Q: What does r²SCAN give for MgZn7Se8 in F-43m?
A: The single-crystal elastic constant C11 is 85.8 GPa, the single-crystal elastic constant C12 is 51.7 GPa and the single-crystal elastic constant C44 is 38.2 GPa.

Q: What does r2SCAN and HSE06 give for Ba2NbF8 in Cm, #8?
A: The single-crystal elastic constant C44 is 34.4 GPa, the single-crystal elastic constant C55 is 35.4 GPa, the single-crystal elastic constant C66 is 37.3 GPa, the single-crystal elastic constant C15 is -8.8 GPa, the single-crystal elastic constant C25 is -2.4 GPa and the single-crystal elastic constant C35 is -6.8 GPa.

Task: estimate the r2SCAN+rVV10 and r2SCAN result for rhombohedral ZnIn2S4 in R3m.
Answer: single-crystal elastic constant C11 109 GPa, single-crystal elastic constant C12 49.5 GPa, single-crystal elastic constant C13 28.5 GPa, single-crystal elastic constant C33 64.6 GPa, single-crystal elastic constant C44 13.3 GPa and single-crystal elastic constant C14 -4.2 GPa

Task: estimate the r²SCAN result for magnesium aluminate (MgAl2O4) in P3m1, #156.
Answer: single-crystal elastic constant C11 378 GPa, single-crystal elastic constant C12 126 GPa, single-crystal elastic constant C13 97.3 GPa, single-crystal elastic constant C33 401 GPa, single-crystal elastic constant C44 94.1 GPa and single-crystal elastic constant C14 -42.2 GPa

Q: What does r2SCAN+U+rVV10 and HSE06 give for VRe2O9 in Cmc2_1, #36?
A: The single-crystal elastic constant C11 is 109 GPa, the single-crystal elastic constant C12 is 29.4 GPa, the single-crystal elastic constant C13 is 22.2 GPa, the single-crystal elastic constant C22 is 52.5 GPa, the single-crystal elastic constant C23 is 16.7 GPa and the single-crystal elastic constant C33 is 54.3 GPa.

Task: estimate the r2SCAN+U and HSE06 result for In2V2O7 in Cm, #8.
Answer: single-crystal elastic constant C11 266 GPa, single-crystal elastic constant C12 122 GPa, single-crystal elastic constant C13 110 GPa, single-crystal elastic constant C22 183 GPa, single-crystal elastic constant C23 117 GPa and single-crystal elastic constant C33 203 GPa

Task: estimate the r2SCAN+rVV10 and r2SCAN result for ZnAl4S7 in Pmn2_1, #31.
Answer: single-crystal elastic constant C11 58.7 GPa, single-crystal elastic constant C12 17.5 GPa, single-crystal elastic constant C13 7.2 GPa, single-crystal elastic constant C22 54.4 GPa, single-crystal elastic constant C23 8.2 GPa and single-crystal elastic constant C33 83.6 GPa

Task: estimate the r²SCAN result for YScO2(O2) in Cm, #8.
Answer: single-crystal elastic constant C11 279 GPa, single-crystal elastic constant C12 145 GPa, single-crystal elastic constant C13 119 GPa, single-crystal elastic constant C22 242 GPa, single-crystal elastic constant C23 132 GPa and single-crystal elastic constant C33 244 GPa

Task: estimate the r²SCAN result for Ca2LaNbO6 in R3, #146.
Answer: single-crystal elastic constant C11 222 GPa, single-crystal elastic constant C12 111 GPa, single-crystal elastic constant C13 79.4 GPa, single-crystal elastic constant C33 152 GPa, single-crystal elastic constant C44 47.7 GPa and single-crystal elastic constant C14 6.0 GPa

Q: What does r²SCAN give for BaAl2O(BO3)2 in R32, #155?
A: The single-crystal elastic constant C11 is 192 GPa, the single-crystal elastic constant C12 is 57.8 GPa, the single-crystal elastic constant C13 is 71.3 GPa, the single-crystal elastic constant C33 is 120 GPa, the single-crystal elastic constant C44 is 12.8 GPa and the single-crystal elastic constant C14 is 6.7 GPa.

Task: estimate the r2SCAN+U result for Na2NiO2 in Cmc2_1, #36.
Answer: single-crystal elastic constant C11 282 GPa, single-crystal elastic constant C12 37.7 GPa, single-crystal elastic constant C13 23.4 GPa, single-crystal elastic constant C22 103 GPa, single-crystal elastic constant C23 72.6 GPa and single-crystal elastic constant C33 119 GPa

Task: estimate the r²SCAN result for ordered Cd0.25Zn0.75O in Pmn2_1, #31.
Answer: single-crystal elastic constant C11 185 GPa, single-crystal elastic constant C12 122 GPa, single-crystal elastic constant C13 110 GPa, single-crystal elastic constant C22 184 GPa, single-crystal elastic constant C23 109 GPa and single-crystal elastic constant C33 192 GPa

Q: What does r2SCAN+rVV10 and r2SCAN give for Ag2MgGeSe4 in I-4, #82?
A: The single-crystal elastic constant C11 is 67.0 GPa, the single-crystal elastic constant C12 is 49.4 GPa, the single-crystal elastic constant C13 is 49.1 GPa, the single-crystal elastic constant C33 is 62.4 GPa, the single-crystal elastic constant C44 is 12.9 GPa and the single-crystal elastic constant C66 is 20.6 GPa.

Q: What does r2SCAN+rVV10 and r2SCAN give for barium oxychloride (Ba4OCl6) in P6_3mc, #186?
A: The single-crystal elastic constant C11 is 59.9 GPa, the single-crystal elastic constant C12 is 32.0 GPa, the single-crystal elastic constant C13 is 25.5 GPa, the single-crystal elastic constant C33 is 40.0 GPa and the single-crystal elastic constant C44 is 13.0 GPa.

Q: What does r²SCAN give for SrGa2O4 in P21?
A: The single-crystal elastic constant C46 is 0.7 GPa.

Q: What does r²SCAN give for MgSc2SnO6 in R3, #146?
A: The single-crystal elastic constant C15 is -1.8 GPa.

Q: What does r²SCAN give for AgSiBO4 in I-4, #82?
A: The single-crystal elastic constant C11 is 233 GPa, the single-crystal elastic constant C12 is 68.8 GPa, the single-crystal elastic constant C13 is 106 GPa, the single-crystal elastic constant C33 is 199 GPa, the single-crystal elastic constant C44 is 49.3 GPa and the single-crystal elastic constant C66 is 63.0 GPa.

Task: estimate the r2SCAN+rVV10 and r2SCAN result for InAl3Te4 in P63mc.
Answer: single-crystal elastic constant C11 71.4 GPa, single-crystal elastic constant C12 20.3 GPa, single-crystal elastic constant C13 8.8 GPa, single-crystal elastic constant C33 28.7 GPa and single-crystal elastic constant C44 8.6 GPa

Task: estimate the r2SCAN+rVV10 and HSE06 result for Mg4MnTe4S in I-4, #82.
Answer: single-crystal elastic constant C16 5.9 GPa

Task: estimate the r2SCAN+rVV10 and r2SCAN result for SiSeS in Ima2.
Answer: single-crystal elastic constant C44 10.3 GPa, single-crystal elastic constant C55 5.5 GPa and single-crystal elastic constant C66 1.3 GPa

Q: What does r2SCAN+rVV10 and r2SCAN give for La3CuSnSe7 in P6_3, #173?
A: The single-crystal elastic constant C11 is 97.5 GPa, the single-crystal elastic constant C12 is 32.0 GPa, the single-crystal elastic constant C13 is 42.3 GPa, the single-crystal elastic constant C33 is 69.8 GPa and the single-crystal elastic constant C44 is 29.2 GPa.

Q: What does r2SCAN+rVV10 and r2SCAN give for ordered Hg0.5Zn0.5Te in P-4m2, #115?
A: The single-crystal elastic constant C11 is 76.3 GPa, the single-crystal elastic constant C12 is 26.1 GPa, the single-crystal elastic constant C13 is 40.6 GPa, the single-crystal elastic constant C33 is 63.0 GPa, the single-crystal elastic constant C44 is 24.4 GPa and the single-crystal elastic constant C66 is 11.0 GPa.

Q: What does r2SCAN+U and HSE06 give for MnInTeO6 in Pc?
A: The single-crystal elastic constant C11 is 214 GPa, the single-crystal elastic constant C12 is 136 GPa, the single-crystal elastic constant C13 is 150 GPa, the single-crystal elastic constant C22 is 210 GPa, the single-crystal elastic constant C23 is 146 GPa and the single-crystal elastic constant C33 is 358 GPa.

Q: What does r2SCAN+rVV10 and r2SCAN give for SeS2 in C2?
A: The single-crystal elastic constant C44 is 16.2 GPa, the single-crystal elastic constant C55 is 11.7 GPa, the single-crystal elastic constant C66 is 5.8 GPa, the single-crystal elastic constant C15 is -3.9 GPa, the single-crystal elastic constant C25 is 5.7 GPa and the single-crystal elastic constant C35 is -2.8 GPa.

Task: estimate the r2SCAN+U and HSE06 result for MgNiAl4O8 in R3m.
Answer: single-crystal elastic constant C11 384 GPa, single-crystal elastic constant C12 128 GPa, single-crystal elastic constant C13 114 GPa, single-crystal elastic constant C33 393 GPa, single-crystal elastic constant C44 91.2 GPa and single-crystal elastic constant C14 34.9 GPa

Task: estimate the r²SCAN result for half-Heusler VRuSb.
Answer: single-crystal elastic constant C11 256 GPa, single-crystal elastic constant C12 136 GPa and single-crystal elastic constant C44 50.3 GPa

Q: What does r2SCAN+rVV10 and r2SCAN give for BeCdSn2As4 in I-4?
A: The single-crystal elastic constant C11 is 92.6 GPa, the single-crystal elastic constant C12 is 48.7 GPa, the single-crystal elastic constant C13 is 48.4 GPa, the single-crystal elastic constant C33 is 97.8 GPa, the single-crystal elastic constant C44 is 44.1 GPa and the single-crystal elastic constant C66 is 44.7 GPa.

Task: estimate the r²SCAN result for melilite-type strontium zinc silicate.
Answer: single-crystal elastic constant C11 164 GPa, single-crystal elastic constant C12 78.9 GPa, single-crystal elastic constant C13 61.5 GPa, single-crystal elastic constant C33 153 GPa, single-crystal elastic constant C44 43.5 GPa and single-crystal elastic constant C66 57.3 GPa

Q: What does r²SCAN give for magnesium sulfide (MgS) in P6_3mc, #186?
A: The single-crystal elastic constant C11 is 90.7 GPa, the single-crystal elastic constant C12 is 50.4 GPa, the single-crystal elastic constant C13 is 39.9 GPa, the single-crystal elastic constant C33 is 98.3 GPa and the single-crystal elastic constant C44 is 18.8 GPa.

Q: What does r²SCAN give for Na2PdS2 in Cmc2_1, #36?
A: The single-crystal elastic constant C44 is 22.7 GPa, the single-crystal elastic constant C55 is 10.5 GPa and the single-crystal elastic constant C66 is 17.7 GPa.

Q: What does r2SCAN+U and HSE06 give for KCoPO4·H2O in Pc?
A: The single-crystal elastic constant C44 is 14.5 GPa, the single-crystal elastic constant C55 is 23.5 GPa, the single-crystal elastic constant C66 is 29.2 GPa, the single-crystal elastic constant C15 is -10.1 GPa, the single-crystal elastic constant C25 is -0.6 GPa and the single-crystal elastic constant C35 is -0.7 GPa.

Q: What does r2SCAN+U and HSE06 give for FeTa3(PO4)6 in R3?
A: The single-crystal elastic constant C15 is -1.5 GPa.